Calculated properties

At the SevenNet-l3i5 (machine-learned potential) level, AlCTi2 MAX phase in P63/mmc, #194 (+2% axial strain along [0001] at fixed cross-section) shows an E_strain of 4.263 meV per atom and a stress along the uniaxial loading direction (positive for tension) of 4.734 GPa.

At the EAM (force field) level, the Ti-Al compound TiAl2 in I41/amd, #141 (under biaxial strain of +0.75% in the (001) plane) shows an E_strain of 0.928 meV per atom and an average in-plane stress (σxx + σyy)/2 (tensile > 0) of 1.164 GPa.

According to PET-MAD-S 1.6 (machine-learned potential), the Mg-Ru-In compound MgRuIn in Amm2, #38 (ε_biax = -3.6% in the (001) plane, all other strains zero) has an E_strain of 39.96 meV per atom and an average in-plane stress (σxx + σyy)/2 (tensile > 0) of -11.46 GPa.

According to PET-MAD-S 1.6 (machine-learned potential), titanium tantalum carbide (Ti3TaC3) in Cmcm, #63 (under biaxial strain of -0.8% in the (010) plane) has an E_strain of 2.050 meV per atom and an average in-plane stress (σxx + σyy)/2 (tensile > 0) of -3.525 GPa.

According to MACE-MPA-0 (machine-learned potential), A15 Nb3Sn in Pm-3n (+0.8% uniaxial strain along [001]) has an E_strain of 0.664 meV per atom and a stress along the uniaxial loading direction (positive for tension) of 1.410 GPa.

According to AM05, barium titanium tin oxide (Ba2TiSnO6) in Fm-3m, #225 (under biaxial strain of -2.25% in the (001) plane) has an E_strain of 14.81 meV per atom and an average in-plane stress (σxx + σyy)/2 (tensile > 0) of -8.254 GPa.

At the MACE-MPA-0 (machine-learned potential) level, vanadium tungsten silicide (V2WSi6) in C222, #21 (+2% axial strain along [001] at fixed cross-section) shows an E_strain of 7.394 meV per atom and a stress along the uniaxial loading direction (positive for tension) of 8.881 GPa.

At the HSE12s level, the Mn-Ni compound MnNi5 in P-62m, #189 (under biaxial strain of -1.5% in the (0001) plane) (remark: doubtful) shows an E_strain of 5.274 meV per atom and an average in-plane stress (σxx + σyy)/2 (tensile > 0) of -4.213 GPa.

According to PET-OMat-S (machine-learned potential), zirconium tungsten titanium carbide (Zr2W3TiC6) in P4mm, #99 (under biaxial strain of +2% in the (100) plane) has an E_strain of 14.38 meV per atom and an average in-plane stress (σxx + σyy)/2 (tensile > 0) of 10.08 GPa.

At the PET-OMat-S (machine-learned potential) level, the Fe-Mn compound Fe2Mn in C2/m, #12 (+3% axial strain along [010] at fixed cross-section) shows an E_strain of 5.975 meV per atom and a stress along the uniaxial loading direction (positive for tension) of 5.050 GPa.

According to GAM, PSb2Sr3 in P-62m, #189 ([1-100], [11-20] shear strain component = +1.2%) has an E_strain of 0.278 meV per atom and a shear stress σs of 0.209 GPa.

At the PBEsol level, Li2Au2SeS in C2/m (+0.5% biaxial strain in the (010) plane) shows an E_strain of 0.107 meV per atom and an average in-plane stress (σxx + σyy)/2 (tensile > 0) of 0.184 GPa.

At the CHGNet 0.3.0 (machine-learned potential) level, strontium lanthanum tungsten oxide (Sr2LaWO6) in C2/m, #12 (ε_biax = +1% in the (001) plane, all other strains zero) shows an E_strain of 2.072 meV per atom and an average in-plane stress (σxx + σyy)/2 (tensile > 0) of 2.067 GPa.

According to PET-OMAD-S (machine-learned potential), 21H-CSi in P3m1, #156 (under biaxial strain of +3% in the (0001) plane) has an E_strain of 31.00 meV per atom and an average in-plane stress (σxx + σyy)/2 (tensile > 0) of 15.12 GPa.

According to PBEsol, lithium tin chloride (LiSn2Cl5) in P1, #1 (under biaxial strain of +2% in the (001) plane) has an E_strain of 0.454 meV per atom and an average in-plane stress (σxx + σyy)/2 (tensile > 0) of 0.249 GPa.

According to PBEsol, InVO4 in I41/a (+1.5% shear strain between [100] and [001]) has an E_strain of 0.216 meV per atom and a shear stress σs of 0.450 GPa.

At the PET-OMat-S+D3(BJ) (machine-learned potential) level, gallium vanadium oxide (GaVO4) in Cmcm, #63 (uniaxial strain ε = +1.5% along [100]) shows an E_strain of 1.600 meV per atom and a stress along the uniaxial loading direction (positive for tension) of 3.175 GPa.

According to r2SCAN+D3(BJ), C12H8AuN5O3 in C2, #5 (ε_biax = +1.5% in the (001) plane, all other strains zero) has an E_strain of 0.642 meV per atom and an average in-plane stress (σxx + σyy)/2 (tensile > 0) of 0.612 GPa.

At the r2SCAN+D3(BJ) level, molybdenum sulfide (MoS2) in P-6m2, #187 (under biaxial strain of +3% in the (0001) plane) shows an E_strain of 26.95 meV per atom and an average in-plane stress (σxx + σyy)/2 (tensile > 0) of 7.647 GPa.

According to EAM (force field), hcp Ru (under biaxial strain of +0.8% in the (0001) plane) has an E_strain of 2.099 meV per atom and an average in-plane stress (σxx + σyy)/2 (tensile > 0) of 1.831 GPa.

According to PET-MAD-S 1.6 (machine-learned potential), the Cu-Ni-Sn compound Cu3Ni3Sn2 in Pm, #6 (under biaxial strain of +2.4% in the (010) plane) has an E_strain of 9.859 meV per atom and an average in-plane stress (σxx + σyy)/2 (tensile > 0) of 4.720 GPa.

According to r²SCAN, the Pt-Zn compound PtZn7 in Fm-3m, #225 (under biaxial strain of +1.5% in the (110) plane) (remark: doubtful: the k-mesh, or the interpolation on it, may be too coarse) has an E_strain of 3.334 meV per atom and an average in-plane stress (σxx + σyy)/2 (tensile > 0) of 2.767 GPa.

At the PBEsol level, InGaB4As6 in Cm (-2% uniaxial strain along [001]) shows an E_strain of 4.211 meV per atom and a stress along the uniaxial loading direction (positive for tension) of -3.915 GPa.

At the rigid-ion Morse (force field) level, GeMg6O8 in Fm-3m, #225 (under biaxial strain of -1.6% in the (001) plane) shows an E_strain of 4.520 meV per atom and an average in-plane stress (σxx + σyy)/2 (tensile > 0) of -4.625 GPa.